First-principles data

Formula & Symmetry & Method & Result \\
\hline
Li1 Pd2 Sc1 & #123 & r²SCAN & average volume of lithium atoms by Bader partitioning 3.2 Å³; average volume of scandium atoms by Bader partitioning 10.4 Å³; average volume of palladium atoms by Bader partitioning 24.4 Å³ \\
MgZr4 & I4/m & r²SCAN & net magnetization 0.1 μB/atom \\
K3 Se8 Ti1 Y3 & #166 & r²SCAN+rVV10 & mean atoms-in-molecules (AIM) charge on K 0.80 e; mean atoms-in-molecules (AIM) charge on Y 1.96 e; mean atoms-in-molecules (AIM) charge on Ti 1.80 e; mean atoms-in-molecules (AIM) charge on Se -1.26 e \\
Ca5 Ni4 & #12 & r²SCAN & maximum ρλ over the transport axes 34.6 ×10⁻¹⁶ Ω m² \\